DFT results

## HfO2 in the tetragonal P42/nmc structure with Al replacing 6.25% of the cations, charge-balanced by vacancies on 1.56% of the O sites, polar-phase (001) in-plane lattice, ε∥ = -2%, this phase in its lowest-energy epitaxial orientation, single quasirandom Hf30Al2O63 supercell
LDA results
remark: the same calculation in r2SCAN+rVV10 missed its lab check; the tetragonal cell is distorted, and is tetragonal only on average
mean static permittivity (at fixed strain): 26.8
static permittivity normal to the film (at fixed strain, with its fourfold axis along the film's normal): 21.3
lowest principal static permittivity (at fixed strain): 20.2
middle principal static permittivity (at fixed strain): 29.6
highest principal static permittivity (at fixed strain): 30.6

## CaTiO3 perovskite, (001) film at +2% biaxial strain, space group Pmn21, pseudocubic axes a ≤ b, single domain at 0 K and fixed strain
LDA results
remark: the same calculation in r2SCAN+rVV10 missed its lab check; the cell is polar, so this may be a frozen ferroelectric's response; r2SCAN+rVV10 overestimates undoped CaTiO3's permittivity
mean static permittivity: 84.8
static permittivity normal to the film: 72.8
static permittivity along a: 90.7
static permittivity along b: 90.7
static permittivity along c: 72.8

## P42/nmc-phase HfO2 (tetragonal), lattice-matched to the polar phase's (001) plane under 0% biaxial strain, in its own preferred orientation by energy
GGA-PBEsol results
remark: the same calculation in r2SCAN+rVV10 missed its lab check; functionals disagree widely
mean static permittivity (at fixed strain): 98.8
static permittivity normal to the film (at fixed strain, with its fourfold axis in the film's plane): 144.3
lowest principal static permittivity (at fixed strain): 17.6
middle principal static permittivity (at fixed strain): 134.4
highest principal static permittivity (at fixed strain): 144.3

## lanthanum and titanium co-doped monoclinic ZrO2 (P21/c) on 6.25% and 3.12% of cation sites respectively, with 1.56% of O sites vacant for charge compensation, stress-free, Zr29La2TiO63 SQS supercell, one configuration
r2SCAN+rVV10 results
mean static permittivity (at fixed strain): 20.8
lowest principal static permittivity (at fixed strain): 17.5
middle principal static permittivity (at fixed strain): 21.5
highest principal static permittivity (at fixed strain): 23.3

## P21/c-phase HfO2 doped with yttrium (6.25% of cations), with oxygen vacancies on 1.56% of oxygen sites for charge compensation and on another 3.12% without compensation, stress-free, Hf30Y2O61 SQS supercell, one configuration
r²SCAN results
remark: not checked against measurements
mean static permittivity (at fixed strain): 17.9
mean optical permittivity: 4.89
lowest principal static permittivity (at fixed strain): 15.2
middle principal static permittivity (at fixed strain): 18.6
highest principal static permittivity (at fixed strain): 19.9

## germanium-doped ZrO2 in the polar Pca2_1 phase, Ge on 3.12% of cation sites, stress-free, Zr31GeO64 SQS supercell, one configuration
LDA results
mean static permittivity (at fixed strain): 24.8
static permittivity along the long axis a (at fixed strain): 21.0
static permittivity along b (at fixed strain): 27.0
static permittivity along the polar axis c (at fixed strain): 26.5

## Al,Gd-codoped t-ZrO2 (P42/nmc) with 3.12% Al and 3.12% Gd on the cation sublattice and 1.56% of O sites vacant for charge compensation, stress-free, Zr30AlGdO63 SQS supercell, one configuration
r²SCAN results
remark: the same calculation in r2SCAN+rVV10 missed its lab check
mean static permittivity (at fixed strain): 49.3
lowest principal static permittivity (at fixed strain): 19.7
middle principal static permittivity (at fixed strain): 59.8
highest principal static permittivity (at fixed strain): 68.4

## rutile TiO2 with 4 Hf for Ti in 8 formula units, one quasi-random cell, stress-free, space group Cm, the ideal rutile cell's axes a ≤ b, single domain at 0 K and fixed strain
LDA results
remark: the same calculation in r2SCAN+rVV10 missed its lab check; the cell is polar, so this may be a frozen ferroelectric's response; undoped rutile TiO2 comes out much too soft
mean static permittivity: 66.0
static permittivity along a: 51.7
static permittivity along b: 51.7
static permittivity along c: 94.5

## Al,Y-codoped t-Hf0.5Zr0.5O2 (P42/nmc) with 3.12% Al and 3.12% Y on the cation sublattice and 1.56% of O sites vacant for charge compensation, stress-free, Hf15Zr15AlYO63 SQS supercell, one configuration
LDA results
remark: the same calculation in r2SCAN+rVV10 missed its lab check
mean static permittivity (at fixed strain): 40.3
lowest principal static permittivity (at fixed strain): 20.8
middle principal static permittivity (at fixed strain): 48.0
highest principal static permittivity (at fixed strain): 52.1

## ZrO2 in the tetragonal P42/nmc structure with Cd replacing 6.25% of the cations, charge-balanced by vacancies on 3.12% of the O sites, stress-free, Zr30Cd2O62 SQS supercell, one configuration
HSE results
remark: the same calculation in r2SCAN+rVV10 missed its lab check; the tetragonal cell is distorted, and is tetragonal only on average
mean static permittivity (at fixed strain): 39.1
lowest principal static permittivity (at fixed strain): 23.9
middle principal static permittivity (at fixed strain): 35.7
highest principal static permittivity (at fixed strain): 57.7

## Zn-doped, O-deficient anatase TiO2 (1 Zn_Ti + 1 V_O in 8 f.u.), lowest-energy ordering found, stress-free Cm structure, ideal anatase setting with a ≤ b, clamped single-domain response at 0 K
GGA-PBEsol results
remark: the same calculation in r2SCAN+rVV10 missed its lab check; the cell is polar, so this may be a frozen ferroelectric's response
mean static permittivity: 41.0
static permittivity along a: 39.2
static permittivity along b: 57.4
static permittivity along c: 26.3

## vacancy-compensated Sc-doped Pca2₁ HfO2, Sc on 6.25% of cation sites and vacancies on 1.56% of O sites, (001)-oriented film at -1% biaxial strain, single Hf30Sc2O63 special quasirandom structure
GGA-PBEsol results
remark: not checked against measurements
mean static permittivity (at fixed strain): 21.3
static permittivity normal to the film (at fixed strain): 22.2
mean optical permittivity: 5.10
static permittivity along the long axis a (at fixed strain): 19.0
static permittivity along b (at fixed strain): 22.7
static permittivity along the polar axis c (at fixed strain): 22.2

## vacancy-compensated Be-doped Pca2₁ ZrO2, Be on 3.12% of cation sites and vacancies on 1.56% of O sites, (001)-oriented film at +2% biaxial strain, single Zr31BeO63 special quasirandom structure
LDA results
remark: not checked against measurements
mean static permittivity (at fixed strain): 27.6
static permittivity normal to the film (at fixed strain): 29.8
mean optical permittivity: 5.39
static permittivity along the long axis a (at fixed strain): 23.0
static permittivity along b (at fixed strain): 30.1
static permittivity along the polar axis c (at fixed strain): 29.8

## HfO2 in the tetragonal P42/nmc structure with La replacing 12.5% of the cations, charge-balanced by vacancies on 3.12% of the O sites, polar-phase (111) in-plane lattice, ε∥ = +2%, this phase in its lowest-energy epitaxial orientation, single quasirandom Hf28La4O62 supercell
GGA-PBEsol results
remark: the same calculation in r2SCAN+rVV10 missed its lab check; the tetragonal cell is distorted, and is tetragonal only on average
mean static permittivity (at fixed strain): 27.6
static permittivity normal to the film (at fixed strain, with its fourfold axis at about 55° to the film's normal): 26.7
lowest principal static permittivity (at fixed strain): 25.8
middle principal static permittivity (at fixed strain): 26.7
highest principal static permittivity (at fixed strain): 30.2

## vacancy-compensated Ca-doped Pca2₁ HfO2, Ca on 3.12% of cation sites and vacancies on 1.56% of O sites, (111)-oriented film at -3% biaxial strain, single Hf31CaO63 special quasirandom structure
r2SCAN+rVV10 results
remark: not checked against measurements
mean static permittivity (at fixed strain): 20.1
static permittivity normal to the film (at fixed strain): 22.3
mean optical permittivity: 4.69
static permittivity along the long axis a (at fixed strain): 17.5
static permittivity along b (at fixed strain): 20.5
static permittivity along the polar axis c (at fixed strain): 22.2

## P42/nmc tetragonal HfO2 containing 6.25% silicon on the metal sites, polar-phase (001) in-plane lattice, ε∥ = -3%, this phase in its lowest-energy epitaxial orientation, single quasirandom Hf30Si2O64 supercell
r²SCAN results
remark: the same calculation in r2SCAN+rVV10 missed its lab check; the tetragonal cell is distorted, and is tetragonal only on average
mean static permittivity (at fixed strain): 25.0
static permittivity normal to the film (at fixed strain, with its fourfold axis along the film's normal): 18.8
lowest principal static permittivity (at fixed strain): 18.1
middle principal static permittivity (at fixed strain): 22.0
highest principal static permittivity (at fixed strain): 34.9